Calculated properties

Calculations on monoclinic Pt3Y2 in C2/m, #12 with r²SCAN (remark: metallic, and in good metals electrons carry most of the heat) yield a ratio of bulk to shear moduli (K/G) of 3.05, a vl of 3.91 km s⁻¹, a shear wave velocity of 1.87 km s⁻¹, an average sound velocity of 2.10 km s⁻¹, a Debye temperature of 229 K and a minimum phonon thermal conductivity of 0.57 W/mK.